Simulation summary

We ran r²SCAN+rVV10 on a vacuum-separated ZrO2 (-111) slab containing 6 cation layers and constructed from the monoclinic structure (space group P21/c) (unpassivated, 44 Å² cell containing 2 Al_Zr and 1 oxygen vacancy, dopants in the second cation layer from the surface) (remark: not checked against measurements) and found that its solution energy (taking up corundum and giving off monoclinic ZrO2) is 1.104 eV per Al and its change on doping in the vacuum-level step (face near the dopants minus far face) is -0.20 eV.
When Al incorporated on the Hf sublattice complexed with F incorporated on the O sublattice (AlHf–FO) in monoclinic HfO2 (charge +1, spin 1/2, on the O site with 3 Hf at a mean 2.08 Å, about C1 symmetry, nucleus: O with 1 Al at 1.94 Å and 3 Hf at 2.23 to 2.67 Å, 2.4 Å from the atom with the most spin) is calculated with PBEsol on HSE06 geometries (remark: a lower, rearranged state exists), the isotropic ¹⁷O hyperfine coupling a is -20.4 MHz, the axial ¹⁷O hyperfine coupling b (A∥ = a + 2b) is -29.3 MHz, the quadrupole coupling eQVzz/h of ¹⁷O is -2.97 MHz and the net spin on the atom (in its Voronoi cell) is 0.193 electrons.
We ran r²SCAN + Landauer transport on C interstitial at the asymmetric Σ75 (3 -4 0)/(2 -11 10) grain boundary in bcc Mo (52.2°) (MLIP stability rank 2/140 (rank 1 most stable), solute coverage 0.67 atoms/nm²) (remark: this method missed its lab check on pure metals' clean boundaries) and found that its specific resistance added to the clean boundary's is 0.014 fΩ m², its specific resistance is 0.958 fΩ m², its mean electron reflection probability (incident from the (3 -4 0) grain) is 53.4 %, its mean electron reflection probability (incident from the (2 -11 10) grain) is 52.7 % and its Landauer conductance per area is 0.5532 ×10¹⁵ S/m².
We ran rev-vdW-DF2//r²SCAN+rVV10 on the reaction Mo(CO)6 → Mo(CO)5* + CO on native copper oxide modeled as Cu2O(100) with 5.6 bridging OH nm⁻² (cell footprint 1.43 nm²) (remark: r2SCAN+rVV10 missed its lab check on barriers) and found that its activation barrier (from the adsorbed state) is 1.09 eV and its transition-state energy (relative to the separated reactants) is 0.70 eV.